Within DFT-PBEsol, a (010)-oriented monoclinic SbGaS$_{2}$Te surface [#9] (slab thickness = 13.9 Å) is found to have an ionization potential (IP) of 5.21 eV. a (11$\bar{2}$0)-oriented hexagonal HNiOCl surface [#186] (slab thickness = 6.6 Å) was studied in DFT (r2SCAN), where its ionization potential (IP) equals 6.79 eV. Within DFT (r2SCAN), a (110)-oriented monoclinic CsAuTe$_{2}$Se surface [#15] (slab thickness = 11.6 Å) is found to have an ionization potential (IP) of 4.21 eV. a (11$\bar{2}$0)-oriented trigonal In$_{4}$N$_{3}$As surface [#156] (slab thickness = 9.2 Å) was studied in HISS, where its ionization potential (IP) equals 4.85 eV. Within SOGGA, a (010)-oriented monoclinic Ba$_{2}$CaAg$_{2}$S$_{4}$ surface [#12] (slab thickness = 4.0 Å) is found to have an ionization potential (IP) of 3.89 eV. A (010) slab of barium magnesium fluoride (≈7 Å thick, F → H substitution at the outermost F sites) was studied in hybrid DFT (HSE06), where its ionization potential (IP) equals 6.20 eV. Within HSE12s, the (100) surface of CaMgGe [P4/nmm] (13.1 Å film) is found to have an ionization potential (IP) of 3.40 eV. A 2D slab of ordered ZrSe$_{0.5}$Te$_{1.5}$ was studied in hybrid DFT (HSE06), where its ionization potential (IP) equals 5.04 eV. Within r2SCAN+SOC, a (010)-oriented orthorhombic ScAuSnS$_{2}$Se surface [#63] (slab thickness = 7.0 Å) is found to have an ionization potential (IP) of 5.48 eV. a (010)-oriented orthorhombic Ag$_{2}$GeS$_{2}$Te surface [#44] (slab thickness = 17.8 Å) was studied in HISS, where its ionization potential (IP) equals 5.86 eV. The (100) surface of Zn5SSe2Te2 [I-4m2] (8.2 Å film) was studied in DFT (r2SCAN), where its ionization potential (IP) equals 5.45 eV. A 2D slab of Ca$_{2}$PbBr$_{6}$ was studied in hybrid DFT (HSE06), where its ionization potential (IP) equals 7.71 eV. The (100) surface of Tl2HgSnTe4 [I-42m] (16.8 Å film) was studied in mBEEF, where its ionization potential (IP) equals 5.62 eV. A sheet of V2O5 [P21/c] (1 layer) was studied in r2SCAN+D3(BJ), where its ionization potential (IP) equals 9.17 eV. Within DFT-PBEsol, the (001) surface of PdSnS [P213] (9.2 Å film) is found to have an ionization potential (IP) of 4.98 eV. Within r2SCAN+rVV10, a (11$\bar{2}$0)-oriented trigonal LaCu$_{2}$InO$_{4}$ surface [#164] (slab thickness = 3.6 Å) is found to have an ionization potential (IP) of 4.43 eV. The (110) surface of LaCN2F [P21/m] (9.4 Å film) was studied in DFT (r2SCAN), where its ionization potential (IP) equals 5.45 eV. a (010)-oriented tetragonal Hf$_{2}$Ni$_{2}$AlSb surface [#122] (slab thickness = 10.5 Å) was studied in HISS+SOC, where its ionization potential (IP) equals 4.14 eV. A (100) slab of Pb$_{4}$CdTe$_{5}$ (roughly 8 Å in thickness, a {322} face of the cubic parent, outermost tellurium substituted with sulfur) was studied in vdW-DF3-opt1, where its ionization potential (IP) equals 4.75 eV. Within DFT (r2SCAN), a (110)-oriented monoclinic Sc$_{4}$GeTe$_{4}$ surface [#12] (slab thickness = 7.6 Å) is found to have an ionization potential (IP) of 4.80 eV. Within hybrid DFT (HSE06), the (100) surface of In3Ga2PSb4 [Imm2] (4.4 Å film) is found to have an ionization potential (IP) of 5.05 eV. The (11-20) surface of InAl3N2P2 [P3m1] (8.8 Å film) was studied in vdW-DF-cx, where its ionization potential (IP) equals 4.67 eV. Within TPSS, a (11$\bar{2}$0)-oriented trigonal ordered Na$_{0.5}$Li$_{0.5}$BeAs surface [#164] (slab thickness = 9.5 Å) is found to have an ionization potential (IP) of 4.49 eV. Within DFT-PBEsol, a (001) slab of Ba$_{2}$CuP$_{2}$O$_{8}$ (≈13 Å thick, O → Se substitution at the outermost O sites) is found to have an ionization potential (IP) of 5.91 eV.